Calculated properties

Formula	Symmetry	System	Theory	Maximum local spin moment [Bohr magnetons]
VF4 (vanadium tetrafluoride)	P21/c, monoclinic	spins ferromagnetic	rev-vdW-DF2	0.982
CrAlF6	Fm-3m, cubic	-	DFT-PBEsol	2.685